Computed values

C15H15FN2O2 (P-1) by r2SCAN with spin–orbit coupling → r2SCAN+SOC band gap 3.48 eV
HfS3 (P21/m) by r2SCAN with spin–orbit coupling → r2SCAN+SOC band gap 1.44 eV [experiment: optical gap 1.95 eV (ZrSe3 type, diffuse reflectance spectroscopy)]
C8H4O6U (C2/c) by r2SCAN with spin–orbit coupling → r2SCAN+SOC band gap 2.03 eV
GaSc3S6 (Cmc2_1) by r2SCAN with spin–orbit coupling → r2SCAN+SOC band gap 1.86 eV
HgCaK2F6 (P2_1/c) by r2SCAN with spin–orbit coupling → r2SCAN+SOC band gap 3.82 eV
CdPbCa2Cl8 (P2/m) by r2SCAN with spin–orbit coupling → r2SCAN+SOC band gap 3.76 eV
KCs4H3F2 (Immm) by r2SCAN with spin–orbit coupling → r2SCAN+SOC band gap 3.23 eV
ScAgFr2Br6 (Fm-3m) by r2SCAN with spin–orbit coupling → r2SCAN+SOC band gap 3.10 eV
AlLi5Cl8 (Cmmm) by r2SCAN with spin–orbit coupling → r2SCAN+SOC band gap 6.08 eV
ZnMg6CaO8 (P4/mmm) by r2SCAN with spin–orbit coupling → r2SCAN+SOC band gap 3.49 eV
Na4Ti5O12 (P-3) by r2SCAN with spin–orbit coupling → r2SCAN+SOC band gap 3.04 eV
V2K4S7 (C2/m) by r2SCAN with spin–orbit coupling → r2SCAN+SOC band gap 1.23 eV
InBa3Sb3 (Cmce) by r2SCAN with spin–orbit coupling → r2SCAN+SOC band gap 0.32 eV
CsKTlSb (Amm2) by r2SCAN with spin–orbit coupling → r2SCAN+SOC band gap 0.33 eV
Li(N2H4)2(BH4) (Pca21) by r2SCAN with spin–orbit coupling → r2SCAN+SOC band gap 6.09 eV
Na2Sc2TeS6 (C2/m) by r2SCAN with spin–orbit coupling → r2SCAN+SOC band gap 2.20 eV